DFT (PBEsol) predicts that TlRbLi2TeSe (#6) (-1.5% biaxial strain in the (001) plane) (remark: doubtful) has an electron effective mass of 0.39 electron masses.
DFT (r2SCAN) gives BaAl2TiO6 (#148) (remark: doubtful) an electron effective mass of 2.62 electron masses.
DFT (r2SCAN) gives SrCaO2 (R-3m) (+2% biaxial strain in the (0001) plane, other dimensions held) an electron effective mass of 0.55 electron masses.
r²SCAN+D3(BJ) gives C6F6 (#14) an electron effective mass of 0.68 electron masses.
r²SCAN+rVV10 gives SnS2O8 (C2/m) an electron effective mass of 0.74 electron masses.
SCAN+rVV10 predicts that Sc2AlGaN4 (#6) has an electron effective mass of 0.33 electron masses.
vdW-DF-cx predicts that CsKI2O6 (#6) (+1.5% biaxial strain in the (001) plane, other dimensions held) has an electron effective mass of 0.65 electron masses.
DFT (r2SCAN) predicts that Ga4AlBN6 (P3m1) has an electron effective mass of 0.24 electron masses.
DFT (r2SCAN) predicts that Mg4ZnS5 (#160) (-0.75% uniaxial strain along [11-20]) has an electron effective mass of 0.27 electron masses.
DFT (PBEsol) predicts that Sc3GaAlSb5 (Imm2) has an electron effective mass of 0.26 electron masses.
HSE06+D3 gives C5N4 (#161) (at 1 GPa) an electron effective mass of 2.06 electron masses.
SCAN gives Mg2HfGeO6 (R3) (+1.2% uniaxial strain along [0001]) an electron effective mass of 0.48 electron masses.